DFT results

r2SCAN predicts that fluorine substituting for oxygen in amorphous InGaZnO4 generated with a cooling rate of 270 K/ps (at the oxygen site bound to zinc at 1.87 and 1.98 Å and to indium at 2.08 and 2.22 Å prior to defect formation) (remark: a learned potential made the glass; not checked against measurements; one site in one model; in a larger cell the conduction band may take its electrons; includes a lasting rearrangement of the glass) has a transition level ε(+/-) measured down from the CBM of -0.88 eV.
HSE06 (relaxed in HSE06) predicts that interstitial H in amorphous In-Ga oxide (In:Ga = 1:1) (180-atom sample no. 5) (remark: a learned potential made the glass; not checked against measurements; the RPA puts such levels lower in energy) has an energy below the CB edge at which the formation energies of the most stable +1 site and the most stable -1 site cross (hydride only for charge -1) of -0.96 eV and an energy of the conduction band minimum relative to the (+1/-1) transition level, between each charge state's most favourable site of -0.63 eV.
r2SCAN predicts that interstitial H in amorphous In-Ga-Zn oxide (In:Ga:Zn = 4:1:1) (mean over samples) (remark: a learned potential made the glass; not checked against measurements; the RPA puts such levels lower in energy; some of its traps are shallow in r2SCAN, and may ionise in a larger cell) has an energy of the conduction band minimum relative to the (+1/-1) transition level, between each charge state's most favourable site of -0.97 eV.
HSE06 (relaxed in HSE06) gives F on O's site in amorphous Ga-Zn oxide (Ga:Zn = 1:1) (at an O site originally bonded to Ga at 1.84 Å, Ga at 1.86 Å, Zn at 1.94 Å) (remark: a learned potential made the glass; not checked against measurements; one site in one model) a transition level ε(+/-) measured down from the CBM of -0.34 eV.
HSE06 (relaxed in HSE06) gives amorphous indium zinc oxide (In:Zn = 1:2) with self-trapped holes forming a peroxide defect of charge +2 (on atoms within a few Å of an O site at the top of the valence band, originally bonded to Zn at 1.99 Å, In at 2.12 Å, In at 2.41 Å, Zn at 2.49 Å) (remark: a learned potential made the glass; not checked against measurements, and a related check on crystals missed; one site in one model) a transition level ε(2+/0) measured down from the CBM of 1.32 eV and a transition level ε(2+/0) measured from the VBM of 0.70 eV.
HISS predicts that amorphous indium gallium oxide (In:Ga = 3:1 in atomic ratio) with interstitial oxygen (site forming a peroxide in charge state 0, one O bonded to Ga (1.90 Å) and two In (2.24 and 2.45 Å), the other to two In (2.18 and 2.28 Å)) (remark: a learned potential made the glass; not checked against measurements, and a related check on crystals missed; a single hole may be bound too weakly; one site in one model) has a transition level ε(0/-) measured down from the CBM of 0.18 eV, a transition level ε(-/2-) measured down from the CBM of 1.65 eV, a transition level ε(0/-) measured from the VBM of 3.03 eV and a transition level ε(-/2-) measured from the VBM of 1.56 eV.
HISS predicts that an O vacancy in amorphous In-Ga-Zn oxide (In:Ga:Zn = 4:2:3) (168-atom sample no. 6) (remark: a learned potential made the glass; not checked against measurements; corrected for the glass's own relaxation) has an energy of the conduction band minimum relative to the (+2/0) transition level, between each charge state's most favourable site of 0.10 eV.
r2SCAN gives amorphous indium zinc oxide (In:Zn = 1:5 in atomic ratio) with interstitial hydrogen (mean across samples) (remark: a learned potential made the glass; not checked against measurements; the RPA puts such levels lower in energy; some of its traps are shallow in r2SCAN, and may ionise in a larger cell) an energy of the conduction band minimum relative to the (+1/-1) transition level, between each charge state's most favourable site of -0.96 eV.
HSE06 (relaxed in HSE06) predicts that an interstitial O2 molecule in amorphous In-Ga-Zn oxide (In:Ga:Zn = 1:1:2) (at a site beside a void where it rests at charge 0 as a triplet O2 molecule, with O bonded to no metal, and O bonded to Zn at 2.36 Å, Zn at 2.44 Å) (remark: a learned potential made the glass; not checked against measurements, and a related check on crystals missed; one site in one model) has a transition level ε(0/2-) measured down from the CBM of 0.72 eV, a transition level ε(0/-) measured down from the CBM of 0.68 eV and a transition level ε(-/2-) measured down from the CBM of 0.77 eV.
rev-vdW-DF2 predicts that C on B's site in free-standing monolayer h-BN (remark: the conduction band edge is a weakly bound state; such values missed their lab check) has a transition level ε(+/0) measured down from the CBM of 2.12 eV.
HISS gives amorphous indium zinc oxide (In:Zn = 1:1 in atomic ratio) with interstitial oxygen (at a site where it rests at charge 0 as a peroxide ion, with O bonded to Zn at 1.99 Å, Zn at 2.16 Å, In at 2.21 Å, and O bonded to Zn at 2.12 Å, Zn at 2.19 Å, In at 2.30 Å) (remark: a learned potential made the glass; not checked against measurements, and a related check on crystals missed; a single hole may be bound too weakly; one site in one model) a transition level ε(0/-) measured down from the CBM of 0.66 eV, a transition level ε(-/2-) measured down from the CBM of 1.29 eV, a transition level ε(0/-) measured from the VBM of 2.30 eV and a transition level ε(-/2-) measured from the VBM of 1.67 eV.
HISS gives oxygen interstitial defect in amorphous In-Ga-Zn oxide of metal composition In:Ga:Zn = 5:1:6 (at a site where it rests at charge 0 as a peroxide ion, with O bonded to Zn at 1.97 Å, Zn at 1.99 Å, and O bonded to In at 2.15 Å, In at 2.24 Å) (remark: a learned potential made the glass; not checked against measurements, and a related check on crystals missed; a single hole may be bound too weakly; one site in one model) a transition level ε(0/-) measured down from the CBM of 0.18 eV, a transition level ε(-/2-) measured down from the CBM of 1.40 eV, a transition level ε(0/-) measured from the VBM of 2.92 eV and a transition level ε(-/2-) measured from the VBM of 1.70 eV.